When Fe8Co (I4/mmm, No. 139) is calculated with r²SCAN, the states at the Fermi level is 0.71 per eV per atom.
We ran r2SCAN+rVV10 on Y8As3PTe3 (R-3m, No. 166) and found that its states at the Fermi level is 0.45 per eV per atom.